Calculated properties

transition-state theory on HSE06-D3(BJ) on r2SCAN+rVV10 geometries gives one Kr atom on free-standing monolayer h-BN with a four-atom hole (one N and its three neighbours) whose 6 rim atoms are replaced by O (remark: not checked against measurements; rough, by a factor of ten or more; no tunnelling) a log10 of the rate of crossing the barrier through the sheet in s⁻¹ (per opening, from the gas at 1 bar, 25 °C) of -30.0 and a log10 of the rate of crossing the barrier through the sheet in s⁻¹ (per opening, from the gas at 1 bar, 400 °C) of -10.1.
transition-state theory on HSE06-D3(BJ) on r2SCAN+rVV10 geometries gives one He atom on free-standing graphene with a divacancy (remark: not checked against measurements; rough, by a factor of ten or more; no tunnelling) a log10 of the rate of crossing the barrier through the sheet in s⁻¹ (per opening, from the gas at 1 bar, 25 °C) of -44.7 and a log10 of the rate of crossing the barrier through the sheet in s⁻¹ (per opening, from the gas at 1 bar, 400 °C) of -16.1.
transition-state theory on rev-vdW-DF2 on r2SCAN+rVV10 geometries predicts that one Ar atom on free-standing monolayer h-BN with a four-atom hole (one N and its three neighbours) whose 6 rim atoms each carry one H (remark: not checked against measurements; rough, by a factor of ten or more; no tunnelling) has a log10 of the rate of crossing the barrier through the sheet in s⁻¹ (per opening, from the gas at 1 bar, 25 °C) of -22.6 and a log10 of the rate of crossing the barrier through the sheet in s⁻¹ (per opening, from the gas at 1 bar, 400 °C) of -6.7.
transition-state theory on r2SCAN+rVV10 predicts that one HCl molecule on free-standing monolayer h-BN with a ten-atom hole (two fused rings) whose 8 rim atoms each carry one H (the relaxed defect's two sides differ, and one is called the upper) (remark: not checked against measurements; rough, by a factor of ten or more; no tunnelling) has a log10 of the rate of crossing the barrier through the sheet in s⁻¹ (per opening, from the gas at 1 bar, 25 °C) of 1.7, a log10 of the prefactor for crossing the barrier through the sheet in s⁻¹ (per opening, from the gas at 1 bar, 25 °C) of 4.9, a log10 of the rate of crossing the barrier through the sheet in s⁻¹ (per opening, from the gas at 1 bar, 400 °C) of 4.0 and a log10 of the prefactor for crossing the barrier through the sheet in s⁻¹ (per opening, from the gas at 1 bar, 400 °C) of 5.4.
transition-state theory on rev-vdW-DF2 on r2SCAN+rVV10 geometries gives a single Ar atom interacting with a free-standing graphene sheet with one C vacancy (remark: not checked against measurements; rough, by a factor of ten or more; no tunnelling) a log10 of the rate of crossing the barrier through the sheet in s⁻¹ (per opening, from the gas at 1 bar, 25 °C) of -142.1 and a log10 of the rate of crossing the barrier through the sheet in s⁻¹ (per opening, from the gas at 1 bar, 400 °C) of -59.7.
transition-state theory on r2SCAN+rVV10 gives one Se atom on free-standing monolayer h-BN with a single B vacancy (remark: not checked against measurements; only between two bound sites, not for getting free; leaving the opening costs more; rough, by a factor of ten or more; no tunnelling) a log10 of the rate of crossing the barrier through the sheet in s⁻¹ (from where it lands, 25 °C) of -45.2, a log10 of the prefactor for crossing the barrier through the sheet in s⁻¹ (from where it lands, 25 °C) of 12.6, a log10 of the rate of crossing the barrier through the sheet in s⁻¹ (from where it lands, 400 °C) of -13.0 and a log10 of the prefactor for crossing the barrier through the sheet in s⁻¹ (from where it lands, 400 °C) of 12.6.
transition-state theory on r2SCAN+rVV10 predicts that one CO molecule on free-standing graphene with a ten-atom hole (two fused rings) whose 8 rim atoms each carry one H (remark: not checked against measurements; rough, by a factor of ten or more; no tunnelling) has a log10 of the rate of crossing the barrier through the sheet in s⁻¹ (per opening, from the gas at 1 bar, 25 °C) of 1.8, a log10 of the prefactor for crossing the barrier through the sheet in s⁻¹ (per opening, from the gas at 1 bar, 25 °C) of 5.3, a log10 of the rate of crossing the barrier through the sheet in s⁻¹ (per opening, from the gas at 1 bar, 400 °C) of 4.3 and a log10 of the prefactor for crossing the barrier through the sheet in s⁻¹ (per opening, from the gas at 1 bar, 400 °C) of 5.8.
transition-state theory on r2SCAN+rVV10 predicts that one He atom on ML h-BN (freestanding, no defects) (remark: not checked against measurements; rough, by a factor of ten or more; no tunnelling) has a log10 of the rate of crossing the barrier through the sheet in s⁻¹ (per opening, from the gas at 1 bar, 25 °C) of -151.5, a log10 of the prefactor for crossing the barrier through the sheet in s⁻¹ (per opening, from the gas at 1 bar, 25 °C) of 3.7, a log10 of the rate of crossing the barrier through the sheet in s⁻¹ (per opening, from the gas at 1 bar, 400 °C) of -63.5 and a log10 of the prefactor for crossing the barrier through the sheet in s⁻¹ (per opening, from the gas at 1 bar, 400 °C) of 5.2.
transition-state theory on RPBE-D3(0) on r2SCAN+rVV10 geometries predicts that one O atom on ML h-BN (freestanding, no defects) (remark: not checked against measurements; bonds of the sheet break open; the atom probably desorbs more easily than it passes; rough, by a factor of ten or more; no tunnelling) has a log10 of the rate of crossing the barrier through the sheet in s⁻¹ (from where it lands, 25 °C) of -48.0 and a log10 of the rate of crossing the barrier through the sheet in s⁻¹ (from where it lands, 400 °C) of -14.0.
transition-state theory on RPBE-D3(0) on r2SCAN+rVV10 geometries predicts that one Ne atom on free-standing monolayer 1H-WSe2 with two Se vacancies, one in each face and as close as they can be (remark: not checked against measurements; bonds of the sheet break open; new bonds form within the sheet; rough, by a factor of ten or more; no tunnelling) has a log10 of the rate of crossing the barrier through the sheet in s⁻¹ (per opening, from the gas at 1 bar, 25 °C) of -84.3 and a log10 of the rate of crossing the barrier through the sheet in s⁻¹ (per opening, from the gas at 1 bar, 400 °C) of -33.7.
transition-state theory on r2SCAN+rVV10 predicts that Ne/1H-MoS2 (one Ne atom, pristine free-standing monolayer) (remark: not checked against measurements; rough, by a factor of ten or more; no tunnelling) has a log10 of the rate of crossing the barrier through the sheet in s⁻¹ (per opening, from the gas at 1 bar, 25 °C) of -131.3, a log10 of the prefactor for crossing the barrier through the sheet in s⁻¹ (per opening, from the gas at 1 bar, 25 °C) of 5.2, a log10 of the rate of crossing the barrier through the sheet in s⁻¹ (per opening, from the gas at 1 bar, 400 °C) of -54.9 and a log10 of the prefactor for crossing the barrier through the sheet in s⁻¹ (per opening, from the gas at 1 bar, 400 °C) of 5.6.
transition-state theory on rev-vdW-DF2 on r2SCAN+rVV10 geometries predicts that one Xe atom on free-standing monolayer h-BN with a six-atom hole (one ring) whose 6 rim atoms each carry one H (remark: not checked against measurements; rough, by a factor of ten or more; no tunnelling) has a log10 of the rate of crossing the barrier through the sheet in s⁻¹ (per opening, from the gas at 1 bar, 25 °C) of -39.2 and a log10 of the rate of crossing the barrier through the sheet in s⁻¹ (per opening, from the gas at 1 bar, 400 °C) of -14.1.
transition-state theory on RPBE-D3(0) on r2SCAN+rVV10 geometries predicts that one C atom on free-standing monolayer 1H-WS2 with one S vacancy in the upper face (remark: not checked against measurements; bonds of the sheet break open; only between two bound sites, not for getting free; rough, by a factor of ten or more; no tunnelling) has a log10 of the rate of crossing the barrier through the sheet in s⁻¹ (from where it lands from above, 25 °C) of -71.2 and a log10 of the rate of crossing the barrier through the sheet in s⁻¹ (from where it lands from above, 400 °C) of -24.3.
transition-state theory on HSE06-D3(BJ) on r2SCAN+rVV10 geometries predicts that one Br atom on free-standing monolayer h-BN with a divacancy (remark: not checked against measurements; bonds of the sheet break open; only between two bound sites, not for getting free; leaving the opening costs more; rough, by a factor of ten or more; no tunnelling) has a log10 of the rate of crossing the barrier through the sheet in s⁻¹ (from where it lands, 25 °C) of -0.9 and a log10 of the rate of crossing the barrier through the sheet in s⁻¹ (from where it lands, 400 °C) of 6.4.